DFT results

* MgInVS₄ [Imma]: r2SCAN conduction-band density-of-states effective mass 2.0 m0, CB effective density of states at room temperature 7.3e+19 per cm³, spacing of the two lowest conduction bands in the spin channel of the CBM 0.34 eV, effective mass (holes) 2.9 m0, m*_DOS,h 4.6 m0, effective density of states at the valence band edge at room temperature 2.5e+20 per cm³